Simulation summary

[HSE06 on r²SCAN+rVV10 geometries] AP-stacked bilayer of GaSe-structured GaTe with the AbbA CbbC stacking sequence, sites lettered from the bottom, anions in capitals (remark: not checked against measurements): highest valence-band energy minus the top-side vacuum energy, at 0.12 of the way from the Γ point to the K point = -5.320 eV, layer-resolved VBM weight (layer 1, numbered bottom to top) = 50 %, layer-resolved VBM weight (layer 2, numbered bottom to top) = 50 %, CBM at M vs. vacuum (top surface) = -3.645 eV, contribution of layer 1 from the bottom to the conduction band minimum = 50 %, contribution of layer 2 from the bottom to the conduction band minimum = 50 %
[r2SCAN meta-GGA] α-In2Se3-type monolayer of AlGaSSe2 with Se-Al-S-Ga-Se stacking from the bottom, the polar form is the one with its fourfold metal below, in the reversed form with its fourfold metal above, on the polar form's lattice (remark: not checked against measurements; the polar form is unstable): VBM energy with the top-side vacuum level set to zero = -5.012 eV, vacuum-aligned CBM (top-side vacuum reference) = -3.247 eV